| Crystal | System | Method | Remark | Thermochemical threshold E_th(0 K) [eV] |
|---|---|---|---|---|
| O⁻ production by DEA to gas-phase NO2 with NO as the neutral fragment | - | CCSD(T)//ωB97X-D3(BJ) | not checked against measurements | 1.62 |
| the gas-phase ion-pair formation e⁻ + Ti(O)H2 → Ti(O)H⁺ + H⁻ + e⁻ | - | CCSD(T)//ωB97X-D3(BJ) | not checked against measurements; some of this molecule's thresholds have a large triples correction | 9.58 |
| gas-phase EI fragmentation pathway BH(AsH3) + e⁻ → B(AsH3) + H⁺ + 2e⁻ | - | r2SCAN-D4//ωB97X-D3(BJ) | not checked against measurements; a ground state's spin is unsure; a species has a lower, rearranged form; the neutral has a lower form | 17.46 |
| the gas-phase dissociative electron attachment e⁻ + ScFCl2 → ScFCl + Cl⁻ | - | r2SCAN-D4//ωB97X-D3(BJ) | not checked against measurements | 1.69 |
| the gas-phase dissociative ionization e⁻ + AsEt3 → AsEt2 + C2H5⁺ + 2 e⁻ | - | CCSD(T)//ωB97X-D3(BJ) | not checked against measurements | 10.75 |
| dissociative electron attachment to gas-phase SiCl2(NH2) forming NH2⁻ and SiCl2 | - | r2SCAN-D4//ωB97X-D3(BJ) | not checked against measurements | 2.36 |
| gas-phase dissociative ionization e⁻ + Ru(acac)2(CO) → Ru(acac)(CO) + acac⁺ (rearranged) + 2 e⁻ | acac: acetylacetonato | r2SCAN-D4//ωB97X-D3(BJ) | not checked against measurements | 12.29 |
| electron-impact fragmentation of HfH3Cl gas into the cation HfH3⁺ and the atomic anion Cl⁻ | - | PBE0-D3(BJ)//ωB97X-D3(BJ) | not checked against measurements | 9.37 |